Computed values

BaAg2Al4 in Cmmm / DFT (r2SCAN) / plasma frequency: 6.08 eV / rms Fermi velocity: 9.11 ×10⁵ m/s / resistivity times mean free path: 12.9 ×10⁻¹⁶ Ω m² / lowest plasma frequency: 3.73 eV / highest plasma frequency: 6.99 eV / resistivity times mean free path along best axis: 10.0 ×10⁻¹⁶ Ω m²
Sr2Pd5Sb3 in No. 72 / DFT (r2SCAN) / plasma frequency: 2.81 eV / rms Fermi velocity: 3.40 ×10⁵ m/s / resistivity times mean free path: 22.7 ×10⁻¹⁶ Ω m² / lowest plasma frequency: 2.36 eV / highest plasma frequency: 3.05 eV / resistivity times mean free path along best axis: 18.8 ×10⁻¹⁶ Ω m²
Ba3ZnGa in No. 63 / r2SCAN+rVV10 / plasma frequency: 2.80 eV / rms Fermi velocity: 4.45 ×10⁵ m/s / resistivity times mean free path: 29.3 ×10⁻¹⁶ Ω m² / lowest plasma frequency: 1.54 eV / highest plasma frequency: 3.26 eV / resistivity times mean free path along best axis: 21.0 ×10⁻¹⁶ Ω m²
MoFe2Ge3 in No. 26 / DFT (r2SCAN) / plasma frequency: 2.54 eV / rms Fermi velocity: 3.11 ×10⁵ m/s / resistivity times mean free path: 27.8 ×10⁻¹⁶ Ω m² / lowest plasma frequency: 1.76 eV / highest plasma frequency: 2.92 eV / resistivity times mean free path along best axis: 21.6 ×10⁻¹⁶ Ω m²
C14 NdOs2 / DFT (r2SCAN) / plasma frequency: 3.86 eV / rms Fermi velocity: 3.26 ×10⁵ m/s / resistivity times mean free path: 11.6 ×10⁻¹⁶ Ω m² / lowest plasma frequency: 3.84 eV / highest plasma frequency: 3.90 eV / resistivity times mean free path along best axis: 10.8 ×10⁻¹⁶ Ω m²
La2Y3Au2 in No. 12 / DFT (r2SCAN) / plasma frequency: 2.13 eV / rms Fermi velocity: 2.36 ×10⁵ m/s / resistivity times mean free path: 27.2 ×10⁻¹⁶ Ω m² / lowest plasma frequency: 1.69 eV / highest plasma frequency: 2.55 eV / resistivity times mean free path along best axis: 19.9 ×10⁻¹⁶ Ω m²
ScNi4Si2 in P42/mnm / DFT (r2SCAN) / plasma frequency: 3.47 eV / rms Fermi velocity: 2.62 ×10⁵ m/s / resistivity times mean free path: 12.2 ×10⁻¹⁶ Ω m² / lowest plasma frequency: 2.99 eV / highest plasma frequency: 4.29 eV / resistivity times mean free path along best axis: 9.08 ×10⁻¹⁶ Ω m²
CePaN2 in No. 166 / DFT (r2SCAN) / plasma frequency: 3.11 eV / rms Fermi velocity: 3.25 ×10⁵ m/s / resistivity times mean free path: 18.0 ×10⁻¹⁶ Ω m² / lowest plasma frequency: 3.07 eV / highest plasma frequency: 3.19 eV / resistivity times mean free path along best axis: 16.2 ×10⁻¹⁶ Ω m²
TlLaO in P4/nmm / DFT (r2SCAN) / plasma frequency: 3.46 eV / rms Fermi velocity: 4.91 ×10⁵ m/s / resistivity times mean free path: 23.4 ×10⁻¹⁶ Ω m² / lowest plasma frequency: 1.48 eV / highest plasma frequency: 4.11 eV / resistivity times mean free path along best axis: 17.3 ×10⁻¹⁶ Ω m²
Sr2Ag5Ga4 in Fmmm / DFT (r2SCAN) / plasma frequency: 4.06 eV / rms Fermi velocity: 6.03 ×10⁵ m/s / resistivity times mean free path: 19.3 ×10⁻¹⁶ Ω m² / lowest plasma frequency: 3.71 eV / highest plasma frequency: 4.60 eV / resistivity times mean free path along best axis: 15.3 ×10⁻¹⁶ Ω m²
Sc2RuGa3 in No. 166 / DFT (r2SCAN) / plasma frequency: 4.01 eV / rms Fermi velocity: 4.12 ×10⁵ m/s / resistivity times mean free path: 13.3 ×10⁻¹⁶ Ω m² / lowest plasma frequency: 3.62 eV / highest plasma frequency: 4.19 eV / resistivity times mean free path along best axis: 12.6 ×10⁻¹⁶ Ω m²
BiZnF6 in No. 163 / DFT (r2SCAN) / plasma frequency: 1.80 eV / rms Fermi velocity: 2.24 ×10⁵ m/s / resistivity times mean free path: 35.5 ×10⁻¹⁶ Ω m² / lowest plasma frequency: 1.65 eV / highest plasma frequency: 2.08 eV / resistivity times mean free path along best axis: 26.6 ×10⁻¹⁶ Ω m²